DFT results

compound	space group	case	functional	formation enthalpy [eV/atom]	lab value
rhombohedral SrHg₃Ti₄O₁₂	#148	-	DFT-r2SCAN	-2.46	-
cubic NaSnS₂	#227	-	r2SCAN+rVV10	-0.83	-
rhombohedral AuAlO₂	#166	-	DFT-HSE06	-1.93	-
BiSbSe4	Cm	-	r2SCAN+rVV10	-0.29	-
orthorhombic TlTiTaO₅	#62	-	HSE06+D3	-2.62	-
orthorhombic Ag₂InAlTe₄	#31	-	DFT-r2SCAN	-0.40	-
orthorhombic chromium(IV) oxide	#60	-	DFT-r2SCAN	-2.15	CrO2 (P42/mnm): formation enthalpy -598 kJ/mol (298 K)
trigonal bismuth oxytelluride	#164	-	DFT-r2SCAN	-0.84	-
tetragonal Ra₃Bi₄O₁₂	#123	-	DFT-r2SCAN	-1.69	-
PtZr2Se6	P-31m	-	r2SCAN+rVV10	-1.10	-
tetragonal ordered Sr₀.₅Ca₀.₅O	#123	-	DFT-r2SCAN	-3.04	-
rhombohedral BiNOF₆	#146	-	r2SCAN+rVV10	-1.56	-
monoclinic CeSn₇O₁₆	#14	-	DFT-HSE06	-1.87	-
SC16 gallium monoarsenide	#205	-	r2SCAN+rVV10	-0.29	GaAs (F-43m): formation enthalpy -71 kJ/mol
orthorhombic LaCuO₃	#63	NM calculation	r2SCAN+U	-2.17	-
trigonal V₂CH	#164	-	DFT-r2SCAN	-0.48	-